{"formula": "near-interfacial V_O in an amorphous Al2O3/In3GaZn2O8 bilayer, both layers amorphous", "case": "6.6 Å into the amorphous In3GaZn2O8 from interface 2, total charge +2, reaction: H in the O vacancy + H on a nearby anion → the vacancy + H2", "xc": "HISS", "remark": "one path at one site in one model; not checked against measurements", "forward barrier height [eV]": 1.50, "activation energy for the reverse reaction, Ea,r [eV]": 0.17, "reaction energy [eV]": 1.33}
{"formula": "host Hf-O bond close to the interface of an amorphous HfO2 film on amorphous InGa3Zn2O8", "case": "3.0 Å into the amorphous HfO2 from interface 1, total charge 0, reaction: among the atoms of Hf-O + HF, a step that breaks O-Hf, O-H, O-Hf, O-Hf, Hf-O, Hf-O and Hf-F and forms Zn-O, O-Hf, O-Hf, O-Hf, O-Hf, O-Hf, O-H, Hf-F, Hf-O, Hf-F and Hf-O", "xc": "HISS", "remark": "one path at one site in one model; a more direct path may be much lower; may include a change elsewhere in the stack; more than one step, with one saddle converged; not checked against measurements", "forward barrier height [eV]": 0.94, "activation energy for the reverse reaction, Ea,r [eV]": 0.89}